Computed values

compound  symmetry  system  method  remark  electron affinity (EA) [eV]
(100)-oriented AlHfNbO6 surface  P42nm, tetragonal  9.3 Å thin film  DFT (LDA)  -  5.29
(100)-oriented MgAg2GeS4 surface  I-4, tetragonal  8.5 Å thin film  HISS  -  4.21
CdMn2Br6  -  two-dimensional crystal  DFT-PBEsol  -  4.32
CaP4  P21/c  (010) surface, 12.9 Å film  DFT-r2SCAN  -  3.64
(11-20)-oriented RbMgRhCl6 surface  P312, trigonal  12.5 Å thin film  DFT-PBEsol  -  5.58
CuTa2O6 (copper(II) tantalate)  Imm2, orthorhombic  (100) facet, 5.7 Å thin film  HSEsol  -  5.03
(001)-oriented GaMoO4F surface  P4/nmm, tetragonal  8.0 Å thin film  HSEsol  -  4.65
(11-20)-oriented Cd2SnS2Se surface  P3m1, trigonal  7.9 Å thin film  DFT-HSE06  -  3.64
SrSnO3  R-3c  (11-20) surface, 11.5 Å film  HISS  -  4.00
Ga4SeS3  C2/m, monoclinic  two-dimensional crystal, layer count 2  r2SCAN+D3(BJ)  -  3.61
ZrTiAs2Te2  Imm2  (100) surface, 3.6 Å film  DFT (LDA)  -  4.47
(11-20)-oriented InAl3As2Sb2 surface  R3m, rhombohedral  6.4 Å thin film  r2SCAN+D3(BJ)-ATM  -  4.76
SiSbSe3  R-3  sheet, 2 layers  rVV10  -  4.68
(100)-oriented SrB2C2 surface  P4/mbm, tetragonal  5.4 Å thin film  HSEsol+SOC  -  2.47
(11-20)-oriented CsAcSSe surface  R3m, rhombohedral  8.9 Å thin film  DFT-r2SCAN  -  1.48
(11-20)-oriented RaCd2P2 surface  P-3m1, trigonal  6.6 Å thin film  r2SCAN+SOC  -  3.12
(110)-oriented anticotunnite cesium sulfide surface  -  13.5 Å thin film  HSE03  -  0.91
MnS6F2  C2/m  sheet, 2 layers  HSE06+D3  not the ground state  3.58
Sr2Ag2PBi  P3m1  (11-20) surface, 4.6 Å film  HISS  -  2.43
Cd5SSe2Te2  Cm  (010) surface, 8.8 Å film  DFT-PBEsol  -  4.14
(100)-oriented Zn3SSeTe surface  Imm2, orthorhombic  6.1 Å thin film  DFT-r2SCAN  -  3.53
Ga2SnI6  R3  sheet, 1 layer  r2SCAN+D3(BJ)  -  3.56
Li2TeCl6  P-31m, trigonal  two-dimensional crystal, layer count 3  HISS+SOC  -  4.31
(10-10)-oriented Rb2LiCrI6 surface  P-3m1, trigonal  20.5 Å thin film  DFT-r2SCAN  -  4.15
Hf4ZrSe10  C2/m, monoclinic  two-dimensional crystal, 1L  DFT (LDA)  -  5.30
SiTe (silicon monotelluride)  Cmc21, orthorhombic  two-dimensional crystal, 1L  DFT (LDA)  -  4.21
(11-20)-oriented Ca2Cu2AsSb surface  P-6m2, hexagonal  6.4 Å thin film  HSEsol  doubtful: this k-mesh is coarse for a metal  3.58
(010)-oriented Cd3Zn2Te5 surface  Cm, monoclinic  6.7 Å thin film  DFT-PBEsol  -  3.66
(100)-oriented Cs2OsO2Cl4 surface  I4/mmm, tetragonal  10.8 Å thin film  r2SCAN+rVV10  -  4.52
AlPSe3  R3, rhombohedral  two-dimensional crystal, layer count 2  vdW-DF3-opt2  doubtful  4.17
(100)-oriented Na4TlI5 surface  Immm, orthorhombic  9.1 Å thin film  DFT-PBEsol  -  2.24
SnPt2S2Se4  C2/m  sheet, 1 layer  r2SCAN+D3(BJ)  -  4.52